Calculated properties

Within r²SCAN, CuAsSe(100) surface in Pbcn, orthorhombic (terminated by CuSe over As) is found to have an average surface stress (f_xx + f_yy)/2 (positive in tension) of 0.0 N/m.

Within HSE, the (10-2) face of Gd(SO4)(OH) in P2_1/c, monoclinic (terminated by O over O and H, from the bulk band edges) is found to have an electron affinity χ of 1.26 eV.

A vacancy on the N sublattice in ScWN3 in P2_1/m, monoclinic (crystallographic site 2e, x/a = 0.78, y/b = 0.25, z/c = 0.76) was studied in r²SCAN with HSE06 band edges (remark: further charges may be stable), where its (3+/2+) thermodynamic transition level above the valence band edge equals 1.61 eV, its (3+/2+) thermodynamic transition level below the conduction band edge equals 0.98 eV, its (2+/1+) thermodynamic transition level above the valence band edge equals 1.91 eV and its (2+/1+) thermodynamic transition level below the conduction band edge equals 0.68 eV.

An Al dopant on a Sn site in SnS2 in R-3m, rhombohedral (6c site (0, 0, 0.44)) was studied in r²SCAN+rVV10 with HSE06 band edges, where its emission FWHM at 300 K for electron capture in charge state 0 equals 0.43 eV.

Within r²SCAN, pyrite-type MgF2(111) surface (terminated by 3 F over Mg4F2, from the bulk band edges) is found to have an electron affinity χ of 1.90 eV.

A vacancy on the S sublattice in Bi4In2S9 in P-3c1, trigonal (6f position, fractional coordinates 0.28, 0, 0.25) was studied in r²SCAN+rVV10 with HSE06 band edges (remark: further charges may be stable), where its (2+/0) thermodynamic transition level above the valence band edge equals 0.96 eV and its (2+/0) thermodynamic transition level below the conduction band edge equals 0.30 eV.

The (010) surface of La4V5Si4O22 in C2/m (ending in half a plane of V2O12 over La4V3Si4O10) was studied in r²SCAN, where its surface energy equals 1.56 J/m2.

Within r²SCAN with HSE06 band edges, a S-on-Ga antisite defect in ZnGa2S4 in P-42m, tetragonal is found to have a (0/1-) thermodynamic transition level above the valence band edge of 1.52 eV, a (0/1-) thermodynamic transition level below the conduction band edge of 1.66 eV, a (1-/3-) thermodynamic transition level above the valence band edge of 2.57 eV and a (1-/3-) thermodynamic transition level below the conduction band edge of 0.61 eV.

An Al dopant on a Zr site in Cu4Zr7S16 in R3m, rhombohedral (Wyckoff site 3a, x = 0, y = 0, z = 0.81) was studied in HSE, where its (1+/1-) thermodynamic transition level above the valence band edge equals 0.13 eV and its (1+/1-) thermodynamic transition level below the conduction band edge equals 0.96 eV.

skutterudite RhP3(100) surface (terminated by P over P and Rh) was studied in r²SCAN, where its E_vac − E_F equals 5.51 eV.

Within r²SCAN, Ba2CaO2F2(101) surface in I4/mmm, tetragonal (terminated by CaO over F, from the bulk band edges) is found to have an ionization energy of 3.86 eV.

Within HSE, Si on Ga's site next to a vacancy of N in wurtzite GaN in P63mc is found to have a (2+/1+) thermodynamic transition level above the valence band edge of 2.28 eV, a (2+/1+) thermodynamic transition level below the conduction band edge of 0.92 eV, a (1+/0) thermodynamic transition level above the valence band edge of 2.79 eV and a (1+/0) thermodynamic transition level below the conduction band edge of 0.40 eV.

Cl on O's site next to In on Zn's site in wurtzite ZnO in P63mc was studied in HSE (remark: shallow levels aren't counted), where its only stable defect charge equals 2 e.

A vacancy on the Sn sublattice in Sn2TeS3 in C2/m, monoclinic (Wyckoff 4i, at 0.25 0 0.5 in direct coordinates) was studied in r²SCAN+rVV10 with HSE06 band edges, where its number of unpaired spins in charge state +2 equals 0.00, its number of unpaired spins in charge state +1 equals 1 and its number of unpaired spins in charge state 0 equals 0.00.

A complex of a S dopant on an O site and a Ta dopant on a Hf site in monoclinic HfO2 was studied in r²SCAN (remark: the host may rearrange around S_O–Ta_Hf(+7); S_O–Ta_Hf(+7) may not be converged; a level of S_O–Ta_Hf may be missing), where its metastable (7+/6+) thermodynamic transition level above the valence band edge equals 0.51 eV.

Within r²SCAN with HSE06 band edges, Ti on Al's site in α-Al2O3 in R-3c is found to have a ZPL position for hole capture by a center of charge 0 of 4.48 eV, a structural relaxation energy after a defect of charge 0 captures a hole of 1.17 eV, a mean energy of the phonons coupled to hole capture by a centre of charge 0 of 90 meV, a Huang–Rhys factor S (lower bound, hole capture, q = 0) of 13.0, a classical energy barrier for hole capture by multiphonon emission at charge 0 of 2.33 eV and an emission peak energy for radiative hole capture in charge state 0 of 3.31 eV.

A Ni dopant on a Cu site in Cu8SiSe6 in Pmn2_1, orthorhombic (Wyckoff 4b, (x, y, z) = (0.19, 0.0, 0.21)) was studied in r²SCAN with HSE06 band edges (remark: further charges may be stable; By its imaginary polar vibration the perfect crystal would distort at 0 K, and these numbers are for the undistorted form), where its number of unpaired spins in charge state 0 equals 1 and its number of unpaired spins in charge state -1 equals 0.00.

A native Hf interstitial in HfZrO4 in P-4m2, tetragonal was studied in r²SCAN with HSE06 band edges (remark: further charges may be stable), where its (4+/2+) thermodynamic transition level above the valence band edge equals 3.66 eV, its (4+/2+) thermodynamic transition level below the conduction band edge equals 2.30 eV, its (2+/1+) thermodynamic transition level above the valence band edge equals 4.51 eV, its (2+/1+) thermodynamic transition level below the conduction band edge equals 1.45 eV, its (1+/0) thermodynamic transition level above the valence band edge equals 4.51 eV and its (1+/0) thermodynamic transition level below the conduction band edge equals 1.45 eV.

Within r²SCAN with HSE06 band edges, interstitial H in kesterite Cu2ZnGeS4 in I-4 is found to have a (1+/1-) thermodynamic transition level above the valence band edge of 1.20 eV and a (1+/1-) thermodynamic transition level below the conduction band edge of 0.70 eV.

A Ga-on-La antisite defect in NaLaGa4S8 in Fddd, orthorhombic (Wyckoff 8b, (x, y, z) = (0.12, 0.12, 0.62)) was studied in r²SCAN with HSE06 band edges (remark: further charges may be stable), where its number of unpaired spins in charge state +4 equals 0.00, its number of unpaired spins in charge state +2 equals 0.00, its number of unpaired spins in charge state 0 equals 0.00, its number of unpaired spins in charge state -1 equals 1 and its number of unpaired spins in charge state -2 equals 0.00.

A substitutionally disordered alloy of Ge1−xSnx (x = 0.367) in Fd-3m, cubic was studied in HSE, where its theoretical E_g^SOC equals 0.00 eV and its theoretical bowing parameter b of the energy gap equals 2.02 eV.

The (-112) surface of NiSi3P2 in P1 (ending in 2 Si over Si) was studied in r²SCAN, where its E_vac − E_F equals 4.82 eV.

Within r²SCAN, BaAl2Si2(010) surface in Cmcm, orthorhombic (terminated by Ba over 2 Al) is found to have a surface energy of 0.82 J/m2.

Within r²SCAN, rutile SnO2(110) surface in P4_2/mnm, tetragonal (terminated by O over Sn2O2, from the bulk band edges) is found to have an ionization energy of 8.26 eV. When SnO2 (P42/mnm) is measured, the ionisation energy is 7.9 eV.

Within r²SCAN, the (110) surface of cubic BaSnO3 in Pm-3m (ending in half a plane of O over BaSnO) is found to have a surface energy of 1.43 J/m2.

Within r²SCAN, Ba3NiIr2O9(10-10) surface in P6_3/mmc, hexagonal (terminated by a half-occupied layer of Ba2Ni2 over O) is found to have a surface energy of 0.75 J/m2.

Within r²SCAN, the (103) surface of LaPd2Si2 in I4/mmm (ending in Pd over Si) is found to have an average surface stress (f_xx + f_yy)/2 (positive in tension) of 0.8 N/m.

Within r²SCAN, tetragonal SrZrO3(110) surface in I4/mcm, tetragonal (terminated by Sr2O2 over O and, on the other side, terminated by O over Zr2O2) is found to have a γ_avg of 1.21 J/m2, an occupied surface-state level above the bulk VBM of 0.70 eV, an E_CBM − E_SS (lowest unoccupied surface state) of 0.32 eV and an average of the principal surface stresses (mean of both faces, tension positive) of 1.0 N/m.

Within r²SCAN, wolframite-type InVO4(001) surface (terminated by O over O and InV, from the bulk band edges) is found to have an ionization energy of 6.99 eV.

La on Sr's site in SrWON2 in P1 (site 1a at 0.74 0.77 0.75, in equilibrium with the phases into which the crystal would decompose) was studied in r²SCAN with HSE06 band edges, where its ΔE_f(q = +1) with the Fermi energy at the VBM equals -1.34 eV and its ΔE_f(q = 0) with the Fermi energy at the VBM equals 0.06 eV.

A Cl dopant on an O site in Sr6Al7O16F in I-42d, tetragonal (16e position (0.07, 0.19, 0.31), grown under conditions most conducive to this defect) was studied in r²SCAN with HSE06 band edges, where its defect formation energy with E_F halfway between the VBM and CBM equals 1.06 eV.

Within r²SCAN+rVV10 with HSE06 band edges, a native Se interstitial in Tl2HfSe3 in P2_1/m, monoclinic (optimal growth conditions for forming the defect) (remark: further charges may be stable) is found to have a defect formation energy with E_F halfway between the VBM and CBM of 1.27 eV.